Computed values

r2SCAN run on Mn2GeO4 (manganese orthogermanate), film with its surfaces parallel to the (010) planes, ≈14 Å thick, Mn → Zn substitution at the outermost Mn sites finished: net magnetization = 1.0 μB/atom